Simulation summary

ZrMoN2 [No. 164] was studied in optB86b-vdW, where its density of states within about 0.2 eV of the Fermi energy equals 0.331 states/eV per atom and its Fermi velocity averaged over the Fermi surface equals 3.506 10⁵ m/s.